r2SCAN+rVV10 predicts that MoCl5 adsorbed on a full inhibitor layer of bis(dimethylamino)dimethylsilane (bound by SiMe2(NMe2)2 → SiC4H12N* + C2H6N*; 1.3 per nm²) on bare TaN(100) (cubic, distorted) (A = 1.54 nm² per cell) (remark: the ideal slab's distortion is peculiar to this cell) has a shortest distance from the molecule's Cl to the surface's Ta of 2.42 Å, a height of the precursor's Mo above the undisturbed layer's top heavy atom of -1.6 Å and a net Bader charge of the adsorbed molecule of -1.85 e.